V4Mn5Al (P4/mmm); DFT-r2SCAN; V 3d PDOS at E_F (states/eV/V atom) 0.51; Mn 3d PDOS at E_F (states/eV/Mn atom) 0.35; Al 3p PDOS at E_F (states/eV/Al atom) 0.21
SrAl3 (Pmmn); DFT-r2SCAN; Bader volume averaged over Sr sites 20.8 Å^3; Bader volume averaged over Al sites 24.2 Å^3